Computed values

gaseous BBr2 / PBE0-D3(BJ) / B-Br bond distance, center to ligand: 1.876 angstrom / intrinsic atomic orbital (IAO) charge of the central B atom: -0.10 e / q_Bader(B), central atom: 1.17 e